DFT results

Formula & Space group & Method & Remark & Hole effective mass (harmonic mean over directions) [m_e] \\
\hline
BaSrZr2O6 & Fm-3m & GGA-PBEsol & doubtful & 1.196 \\